Calculated properties

We ran ωB97M-V//ωB97X-D3(BJ) on the reactant complex of the gas-phase protolysis SiH2Cl2 + HN(CH3)2 → SiH2ClN(CH3)2 + HCl (singlet) (remark: not checked against measurements) and found that its enthalpy at 298 K relative to the separated reactants is -37.7 kJ/mol.

When the reactant complex of the gas-phase protolysis WH2Cp2 + HI → WH2CpI + CpH (spin multiplicity 1) is calculated with ωB97M-V//ωB97X-D3(BJ) (remark: not checked against measurements), the enthalpy at 298 K relative to the separated reactants is -28.6 kJ/mol.

We ran r2SCAN-D4//ωB97X-D3(BJ) on an intermediate complex in the ligand exchange RhCl(CO)2 + Zn(C2H5)2 → Rh(C2H5)(CO)2 + Zn(C2H5)Cl in the gas phase (on the singlet surface, new bonds made with the old ones still present) (remark: not checked against measurements) and found that its enthalpy at 298 K relative to the separated reactants is -165.5 kJ/mol.

We ran ωB97M-V//ωB97X-D3(BJ) on the reactant complex of the gas-phase protolysis CuCl + H2O2 → Cu(OOH) + HCl (singlet) (remark: not checked against measurements) and found that its enthalpy at 298 K relative to the separated reactants is -93.3 kJ/mol.

We ran r2SCAN-D4//ωB97X-D3(BJ) on an intermediate complex in the ligand exchange Rh(CH2CHCH2)(CO)2 + BH3 → RhH(CO)2 + BH2CH2CHCH2 in the gas phase (on the singlet surface, new bonds made with the old ones still present) (remark: not checked against measurements) and found that its enthalpy at 298 K relative to the separated reactants is -88.8 kJ/mol.

We ran r2SCAN-D4//ωB97X-D3(BJ) on the pre-reaction adduct of Si(OCH3)3(CH2CH2CH3) with SiH3NHSiH3 on the gas-phase route to Si(OCH3)2(N(SiH3)2)(CH2CH2CH3) + CH3OH (singlet; second reactant: a molecular model of an imide bridge; surface modeled: silicon nitride) (remark: not checked against measurements) and found that its enthalpy at 298 K relative to the separated reactants is -30.0 kJ/mol.

When the complex of AlH(CH3)2 with BH2CH3 formed when Al(CH3)3 and BH3 exchange ligands in the gas phase (spin multiplicity 1) is calculated with PW6B95-D3(BJ)//ωB97X-D3(BJ) (remark: not checked against measurements), the enthalpy at 298 K relative to the separated reactants is -165.6 kJ/mol.

When the reactant complex of the gas-phase reaction Mo(cyclo[CH2CHCHCHCHCHCH])(CO)2 + SiH3OH → MoH(cyclo[CH2CHCHCHCHCHCH])(OSiH3)(CO)2 (singlet; second reactant: a molecular model of a lone silanol, in its smallest model; surface modeled: silica) is calculated with ωB97M-V//ωB97X-D3(BJ) (remark: not checked against measurements), the enthalpy at 298 K relative to the separated reactants is -105.4 kJ/mol.

We ran PBE0-D3(BJ)//ωB97X-D3(BJ) on the product complex of the gas-phase abstraction Ni(acac)2 + OH → Ni(CH3C(O)CHC(CH2)O)(acac) + H2O (quartet; acac: acetylacetonate) (remark: not checked against measurements; a ground state's spin is unsure) and found that its enthalpy at 298 K relative to the separated reactants is -142.3 kJ/mol.

We ran r2SCAN-D4//ωB97X-D3(BJ) on the gas-phase adduct of Pt(CH3)2 with H2O preceding oxidative addition to form PtH(CH3)2(OH) (spin multiplicity 1) (remark: not checked against measurements) and found that its enthalpy at 298 K relative to the separated reactants is -50.2 kJ/mol.

We ran ωB97M-V//ωB97X-D3(BJ) on the reactant complex of the gas-phase reaction HfCpCl3 + Si(OH)2(OSiH3)2 → Hf(OSi(OH)(OSiH3)2)Cl3 + CpH (singlet; second reactant: a molecular model of a geminal silanol; surface modeled: silica) (remark: not checked against measurements) and found that its enthalpy at 298 K relative to the separated reactants is -68.6 kJ/mol.

We ran PBE0-D3(BJ)//ωB97X-D3(BJ) on an intermediate of the gas-phase ligand exchange AlCl3 + Al(CH3)3 → Al(CH3)Cl2 + Al(CH3)2Cl (singlet, with both the old and the new bonds) (remark: not checked against measurements) and found that its enthalpy at 298 K relative to the separated reactants is -132.4 kJ/mol.

When the reactant complex of the gas-phase ligand exchange WOCl4 + Al(N(CH3)2)3 → WO(N(CH3)2)Cl3 + Al(N(CH3)2)2Cl (singlet) is calculated with r2SCAN-D4//ωB97X-D3(BJ) (remark: not checked against measurements), the enthalpy at 298 K relative to the separated reactants is -117.3 kJ/mol.

We ran PBE0-D3(BJ)//ωB97X-D3(BJ) on the complex formed between Si(CH3)3(OCH3) and SiH3OH in the gas phase before they react to yield Si(CH3)3(OSiH3) and CH3OH (singlet; second reactant: a molecular model of a lone silanol, in its smallest model; surface modeled: silica) (remark: not checked against measurements) and found that its enthalpy at 298 K relative to the separated reactants is -31.6 kJ/mol.

When the gas-phase adduct of Pt(CH3)2(CO) with HCl preceding oxidative addition to form PtH(CH3)2Cl(CO) (spin multiplicity 1) is calculated with r2SCAN-D4//ωB97X-D3(BJ) (remark: not checked against measurements), the enthalpy at 298 K relative to the separated reactants is -42.2 kJ/mol.

We ran r2SCAN-D4//ωB97X-D3(BJ) on the precursor complex for the gas-phase Ta(CH3)3Cl2 + SiH2 → Ta(SiH2Cl)(CH3)3Cl insertion (spin multiplicity 1) (remark: not checked against measurements) and found that its enthalpy at 298 K relative to the separated reactants is -80.4 kJ/mol.

We ran r2SCAN-D4//ωB97X-D3(BJ) on the encounter complex of HfCl4 and SiH3OSiOSiH3 on the gas-phase pathway to Hf(SiCl(OSiH3)2)Cl3 (singlet; second reactant: a molecular model of a twofold Si, which is a silylene; surface modeled: silica) (remark: not checked against measurements) and found that its enthalpy at 298 K relative to the separated reactants is -64.2 kJ/mol.

We ran r2SCAN-D4//ωB97X-D3(BJ) on the product complex of the gas-phase protolysis CoCp2 + CH3OH → Co(CH3O)Cp + CpH (doublet spin state) (remark: not checked against measurements) and found that its enthalpy at 298 K relative to the separated reactants is 29.9 kJ/mol.

When the reactant complex of the gas-phase abstraction Ir(MeCp)(chd) + OH → Ir(cyclo[C(CH2)CHCHCHCH])(chd) + H2O (doublet; chd: 1,3-cyclohexadiene) is calculated with PW6B95-D3(BJ)//ωB97X-D3(BJ) (remark: not checked against measurements), the enthalpy at 298 K relative to the separated reactants is -69.0 kJ/mol.

When the product complex of the gas-phase silylation Al(CH3CH(CH3)O)(CH3)2 + SiH4 → Al(SiH3)(CH3)2 + CH3CH(CH3)OH (spin multiplicity 1) is calculated with PBE0-D3(BJ)//ωB97X-D3(BJ) (remark: not checked against measurements), the enthalpy at 298 K relative to the separated reactants is 32.7 kJ/mol.

When an intermediate complex in the ligand exchange TaCl5 + Al(C2H5)3 → Ta(C2H5)Cl4 + Al(C2H5)2Cl in the gas phase (on the singlet surface, new bonds made with the old ones still present) is calculated with PBE0-D3(BJ)//ωB97X-D3(BJ) (remark: not checked against measurements), the enthalpy at 298 K relative to the separated reactants is -85.1 kJ/mol.

When the reactant complex of the gas-phase ligand exchange Ir(EtCp)(chd) + AlCl3 → Ir(chd)Cl + Al(EtCp)Cl2 (singlet; chd: 1,3-cyclohexadiene) is calculated with ωB97M-V//ωB97X-D3(BJ) (remark: not checked against measurements), the enthalpy at 298 K relative to the separated reactants is -70.3 kJ/mol.

We ran ωB97M-V//ωB97X-D3(BJ) on the pre-reaction adduct of MoOF4 with the OSiH2OSiH2OSiH2 ring en route to MoO(OSiH2OSiH2OSiH2F)F3 in the gas phase (singlet; second reactant: a molecular model of a siloxane ring of three Si; surface modeled: silica) (remark: not checked against measurements) and found that its enthalpy at 298 K relative to the separated reactants is -55.8 kJ/mol.

We ran PBE0-D3(BJ)//ωB97X-D3(BJ) on the product complex of the gas-phase protolysis Pt(MeCp)(CH3)3 + HCl → Pt(CH3)3Cl + MeCpH (singlet; MeCpH: 1-methylcyclopentadiene) (remark: not checked against measurements) and found that its enthalpy at 298 K relative to the separated reactants is -31.6 kJ/mol.